Calculated properties

Formula	Symmetry	System	Theory	Remark	Result
aqueous conversion of [RuO(C3H2O4)(H2O)3] (octahedral, triplet, ligand bound by 2 carboxyl O) to [Ru(C3H2O4)(OH)2(H2O)] (trigonal bipyramidal, singlet, ligand bound by 2 carboxyl O)	-	balanced by liquid water; ligand, in any protonation state: malonate	PBE0-D3(BJ)/SMD//B3LYP-D4 with no outer waters	not checked against measurements	standard Gibbs energy change (ΔG°, 25 °C) 18.2 kJ mol⁻¹
CCCH2CH2C(O)O on the (100) surface of iridium	-	-	rev-vdW-DF2	-	d(C_ads–Ir_surf), shortest 2.00 Å; d(O_ads–Ir_surf), shortest 2.06 Å; longest C–C bond in the adsorbed species 1.56 Å; C-O bond length of the adsorbed species 1.27 Å
bare α-Al2O3(1-102) slab	-	etch step *Al + *OH + HCl(g) → *Al-Cl + H2O(g) (HCl turning OH into H2O; once the site has reacted with 1 HCl), cell area 1.22 nm²	r²SCAN+rVV10	not checked against measurements	energy change on adsorption of the intact reactant (negative if bound) -0.62 eV; energy of the separated products relative to the separated reactants 0.99 eV; reaction energy from separated reactants to adsorbed products -0.39 eV
β-Si3N4(0001) with surface densities of 6.0 NH2/nm² and 6.0 NH/nm²	-	etch step (*N)SiF3 + HCl(g) + H2O(g) → *NH + H2O(g) + SiClF3(g) (HCl breaking the last Si-N back bond, with H2O as the proton's relay; once the site has reacted with 2 HF; the site also has a dative bond), 1.50 nm² supercell	RPBE//r²SCAN+rVV10	not checked against measurements; other bonds change too; the by-product is still bonded; the reference surface relaxed to a lower form	reaction energy from the separated reactants to the adsorbed products, before desorption -0.54 eV; desorption energy (E_des) of both product molecules -0.04 eV
an O vacancy with added H near the interface of Al2O3 on GaN(0001)	-	1.1 Å into the amorphous Al2O3 from interface 1, the Ga face, (0001), of GaN against Al2O3	HSE	one site in one model	net spin moment of the cell at charge +1 0.00 Bohr magnetons; nearest-neighbour distance of the H atom (H–Ga), q = +1 1.617 Å; IAO charge of the H atom, charge state +1 -0.17 e
bare Ru(0001)	-	band of the Zn-C stretch of CH2 bonded to C and Zn (one mode per cell) at the reacting site after the step ZnEt2 → ZnEt* + Et*, 1.0 nm² cell	rev-vdW-DF2	not checked against measurements; the product may have lower forms	IR intensity per cell from the dynamic dipole normal to the surface 3.8 km/mol
Mo2C	Pbcn	O migration by the interstitial mechanism, at the highest saddle for diffusion along [001], O next to 4 Mo and 2 C	r²SCAN	-	energy ħω of the lower of the two O modes transverse to the diffusion path (frozen lattice) 45 meV; vibrational quantum of O for the higher of two modes orthogonal to the reaction coordinate (rigid host) 80 meV
amorphous Ga-Zn oxide (Ga:Zn = 2:1)	-	Zn atom (with a share of the trapped electrons; neighbours O at 1.98, 2.08 and 2.16 Å; H at 2.02 Å; nearest metal Ga at 2.60 Å; 1.64 Å from the defect) at an O vacancy with one H 2.0 Å away (charge -1; as H on metal; the missing O was bonded to 2 Ga and 2 Zn; the metals nearest to the vacant site are Ga at 1.5 Å, Zn at 1.6 Å, Ga at 2.0 Å, Zn at 2.7 Å and Zn at 2.8 Å)	HSE06 on r²SCAN geometries	such values missed their lab check; a learned potential made the glass; metals trap two of the electrons	⁶⁷Zn NQCC (C_Q) -18.9 MHz; electric field gradient asymmetry parameter 0.48
the reaction Al(N(CH3)2)3* → Al(N(CH3)2)2* + N(CH3)2* on Al-terminated θ-CuAl2(001) precovered with 2.2 hfac per nm²	-	1.83 nm² cell, hfac: hexafluoroacetylacetonate	rev-vdW-DF2	this method missed its lab check on clean surfaces' barriers; the layer has a lower arrangement that the search missed; the surface itself rearranges; the layer rearranges into a higher form than its reference, and a lower one may exist; the search may have missed a lower arrangement of the layer	transition-state energy relative to the gas-phase reactant 0.32 eV
amorphous CaMgSi2O6	-	reaction Ca-O + H2 → Ca-H + H-O of one molecule with one Ca-O bond, at one 2.36 Å bond picked as typical, with the attacked Ca bonded to 6 O, and the leaving O to 1 Si, 1 Mg and 1 Ca at angles of 104° and 129° to the bond	r²SCAN+rVV10	a learned potential made the glass; the attacked bond doesn't fully break	zero-point energy (ZPE) contribution to the transition state energy, referenced to the isolated molecule and the empty glass 0.15 eV
SiO2(101) (α-cristobalite, 4.9 single silanols/nm²)	-	band of the O-H stretch of OH bonded to Hf and Si (one mode per cell) at the reacting site after the step O-H* + HfCp(NMe2)3 → O-Hf(NMe2)3* + CpH, 1.6 nm² surface cell	r²SCAN+rVV10	the product may have lower forms	mean internuclear distance r of the bonds taking part in the stretch 0.968 Å; Cartesian spring constant between the bonded atoms along the internuclear axis 47.1 eV/Å²
monolayer WSe2	-	etch step ClF3(g) → ClF2 (near the surface, with no covalent bond to it) + F (on 1 Se), where the ClF2 is held as an anion (ClF3 breaking its Cl-F bond), cell area 1.51 nm²	transition-state theory on r²SCAN+rVV10	not checked against measurements	log10 reaction rate (s⁻¹ per free site, from gas, 1 Torr, 250 °C) 3.9; log10 reaction rate (s⁻¹ per free site, from gas, 1 Torr, 600 °C) 3.5; log10 of the forward rate constant (s⁻¹) at 25 °C, starting from the adsorbed reactant 9.0; log10 of the forward rate constant (s⁻¹) at 250 °C, starting from the adsorbed reactant 10.6; log10 of the forward rate constant (s⁻¹) at 600 °C, starting from the adsorbed reactant 11.4
all-amorphous Al2O3-on-InGa3Zn2O8 stack	-	O atom (bonded to 1 H at 0.96 Å, 1 Ga at 1.85 Å and 1 Zn at 2.10 Å; bonded to the added H; 1.9 Å into the amorphous InGa3Zn2O8 from the interface) at a Ga vacancy with added H (charge -2; 1.6 Å into the amorphous InGa3Zn2O8 from the interface) in a stack	HSE	one small model of the interface; includes a wider rearrangement of the stack; atoms move off their sites	q_O (IAO, ground state) -0.83 e
reaction NiCp(NO)* → Ni(Cp)* + NO* on Ni/Si-terminated NiSi(111) precovered with 5.2 CH3 per nm²	-	supercell area of 1.16 nm²	harmonic transition-state theory on RPBE//rev-vdW-DF2	the layer rearranges into a higher form than its reference, and a lower one may exist; may be too fast, as any rise to the separated fragments isn't counted	log10 of the probability of reaction per impinging gas molecule at 300 °C, provided the layer does not block it -21.3
indium gallium oxide (amorphous, 1 In per 2 Ga)	-	O atom (bonded to 1 In and 2 Ga; 3.06 Å from the defect) at an O vacancy (charge 0; the missing O was bonded to 2 In and 1 Ga; nearest metals In at 1.6 Å, Ga at 1.8 Å, In at 2.7 Å, Ga at 3.0 Å and Ga at 3.3 Å)	r²SCAN	not checked against measurements; a learned potential made the glass; with the core hole its sign may differ	O 1s BE shift (initial state only) vs. mean O BE of the defect-free film -0.44 eV; initial-state contribution to the O 1s binding energy shift, referenced to the same atom with no defect present -0.04 eV
H-covered Ge(100)-p(2×1) with all dimers doubly occupied (one H per dimer Ge)	-	surface Ge atom (bonded to 3 Ge, and to Si of the adsorbate; level with the adsorbate-free surface's top heavy atom) beside the adsorbed product of the step Ge-H* + SiCl4 → Ge-SiCl3* + HCl, coverage = 0.78/nm2	r²SCAN ΔSCF on r²SCAN+rVV10 geometries	its lab check passed, but had no case like this; a 3p hole stands in for the 3d one; the product may have lower forms	BE(Ge 3d5/2) relative to E_vac of the surface prior to adsorption (single-line experimental calibration) 33.76 eV; binding energy offset of the germanium 3d5/2 photoemission peak from the substrate's own peak 0.10 eV; Ge 3d5/2 CLS in the initial-state approximation, relative to the substrate peak 0.01 eV; Ge 3d5/2 core-level shift from the substrate line (final-state part only) 0.09 eV
polar Pca2₁ phase of Hf0.5Zr0.5O2 with 3.12 cat.% Ba and 3.12 cat.% W	-	mechanically free, single SQS configuration Hf15Zr15BaWO64, uniform polarization flip, spacer layers turn polar and polar layers turn into spacers	r²SCAN	the same calculation in r2SCAN+rVV10 missed its lab check; real films switch at far lower fields	intrinsic coercive field from max. dE/dP along the path, forward switching 8.3 MV/cm; backward intrinsic coercive field (maximum-slope estimate from the switching path) 7.6 MV/cm
zinc-blende gallium arsenide	F-43m	complex formed by N replacing As and interstitial H (N(As)–H(i)), total magnetic moment 0 μB for q = +1 and 1 μB for q = 0	r²SCAN + one-dimensional multiphonon theory with HSE06 coupling	from an extrapolated curve; such values missed their lab check badly, and real capture can be far faster	hole trapping cross-section at 300 K, direct multiphonon mechanism, trap charge 0 before capture 3.9e-16 cm²
wurtzite gallium nitride	P63mc	complex formed by Cd replacing Ga and F replacing N (Cd(Ga)–F(N)), charge 0, spin 1/2, about C1 symmetry, nucleus: Cd with 3 N at 2.15 to 2.18 Å and 1 F at 2.36 Å, part of the defect, 3.13 Å from the atom with the most spin	PBEsol on HSE06 geometries	this charge is never the stable one	integrated spin magnetization in the atom's Voronoi volume 0.097 electrons
pristine anatase TiO2(101)	-	C atom (bonded to H, N and C; one of 2 alike) of intact adsorbed pyridine, coverage = 0.86/nm2	PBEsol ΔSCF on r²SCAN+rVV10 geometries	-	BE(C 1s) relative to E_vac of the surface prior to adsorption (single-line experimental calibration) 291.33 eV
bare (001) surface of monoclinic HfO2	-	surface Hf atom (bonded to 5 O, and to F of the adsorbate; 0.9 Å below the adsorbate-free surface's top heavy atom; one of 2 alike) beside reacted XeF2 (split into Xe (on Hf) and 2 × F (on Hf)), coverage = 0.95/nm2	PBEsol ΔSCF on r²SCAN+rVV10 geometries	its lab check passed, but had no case like this; the surface is metastable, as it has a lower form; other products may be lower; less sure for a transition metal in a compound	binding energy offset of the hafnium 4f7/2 photoemission peak from the substrate's own peak -0.14 eV
IGZO	-	O primary knock-on atom (PKA), Ga/Zn-ordered layered cell with b shortest and c longest, coordinated by 1 Ga and 3 In, 182-atom cell, 0 K, kick direction [-0.05 1 0.05], 39° off the closest bond direction, missing the O atom 3.3 Å downrange by 0.5 Å	r²SCAN molecular dynamics	this method missed its lab check in oxides; may be off, as a trajectory didn't conserve energy well; may depend on the k-points and the cell's size; from the kinematics of one head-on collision with a free atom	kinematic threshold energy E_th of incident Xe ions for any lasting lattice damage 38.7 eV; threshold electron energy for any lasting knock-on damage 99.7 keV
the gas-phase ion-pair formation e⁻ + Sc(tBu)Cl2 → ScCl2⁻ + tBu⁺ + e⁻	-	-	CCSD(T)//ωB97X-D3(BJ)	not checked against measurements; spin-contaminated	thermochemical reaction threshold ΔE(0 K) 8.10 eV
Co(iPr-dad)2 adsorbed on Co/Si-terminated CoSi(100) precovered with 10.2 H per nm²	-	1.56 nm² cell, iPr-dad: 1,4-diisopropyl-1,4-diazabutadiene	optB88-vdW//rev-vdW-DF2	the same calculation in rev-vdW-DF2 missed its lab check on clean surfaces; it binds differently on the clean surface	weakening of adsorption relative to the clean surface (positive if weaker) 0.69 eV
SiCl2 adsorbed on F-precovered (14.8 nm⁻²) Si-terminated Mo3Si(110)	-	supercell area of 1.35 nm²	rev-vdW-DF2	the surface itself rearranges; the layer rearranges into a lower form than its reference; the layer has a lower arrangement that the search missed; may include a further rebuilding of the surface	q_ads (Bader) 0.17 e; work-function difference between the surface with and without the adsorbate -0.24 eV; top harmonic vibrational frequency of the adsorbed species 537 cm⁻¹
zinc-blende InP	F-43m	N on P's site next to P on In's site, charge +1, spin 1/2, about C3v symmetry, nucleus: In with 1 N at 2.21 Å and 3 P at 2.56 to 2.58 Å, 2.21 Å from the atom with the most spin, mean of 3 alike	PBEsol on HSE06 geometries	this charge is never the stable one; the isotropic part lacks core polarization	¹¹⁵In isotropic hyperfine constant -133 MHz; b(¹¹⁵In) (A∥ = a + 2b) -2.22 MHz
otherwise H-passivated (110) surface of Si	-	band of the scissor of AsH2 bonded to Ge (one mode per cell) at the reacting site after the step AsH3(g) → AsH2* + H* (at two bonded surface atoms (bare Ge and bare Ge)), 1.3 nm² surface cell	r²SCAN+rVV10	the product may have lower forms	vibrational frequency in the harmonic approximation 978 cm⁻¹; harmonic frequency with H replaced by D 696 cm⁻¹
Si-substituted wurtzite Al0.75Sc0.25N (cation-site fraction 6.25%) with compensating cation vacancies (cation-site fraction 2.08%)	-	(0001) layer, +1% biaxial strain, one quasi-random Al32Sc12Si3N48 structure, lowest polarization-inversion path found with no constraint on the path, 48 formula units	GGA-PBEsol	not checked against measurements	energy barrier to polarisation reversal, ΔE_b 59.9 meV per formula unit
indium gallium oxide (amorphous, 2 In per 1 Ga)	-	In atom (bonded to 5 O; 2.02 Å from the defect) at an O vacancy (charge +2; the missing O was bonded to 2 In and 1 Ga; nearest metals Ga at 2.0 Å, In at 2.0 Å, In at 2.5 Å, In at 3.4 Å and In at 3.4 Å)	HSE06 on r²SCAN geometries	such values missed their lab check, which had only other elements; a learned potential made the glass	nuclear quadrupole interaction constant C_Q(¹¹⁵In) -67 MHz
a-WO3	-	reaction W-O + H2S → W-SH + H-O of one molecule with one W-O bond, single 1.94 Å bond picked for low TS energy, attacked W 5-fold coordinated by O, leaving O 2-fold coordinated by W, bond angle at that O 105°	r²SCAN+rVV10	not checked against measurements; a learned potential made the glass; other bonds change too; its cells are open ones, with large voids; the search is unsure in glasses with a metal; counted from a lower form of the glass	reactant complex energy with respect to the isolated molecule and the empty glass -0.93 eV
monoclinic zirconia	P21/c	Ir replacing Zr (Ir(Zr)), charge +1, spin 1, about C1 symmetry, nucleus: Zr with 7 O at 2.04 to 2.39 Å, 3.37 Å from the atom with the most spin	r²SCAN on HSE06 geometries	the ground state is unsure	integrated spin magnetization in the atom's Voronoi volume 0.004 electrons
near-interface V_O, amorphous Al2O3 on 1L MoS2	-	1.5 Å inside amorphous Al2O3 from interface 1, site coordinated by 3 Al, Fermi level at the valence band maximum of single-layer MoS2, relative to O2 molecules	HSE06+D3(BJ)	one site in one model; a charge may be bound only by the small cell; not checked against measurements	formation energy (q = +1) 4.05 eV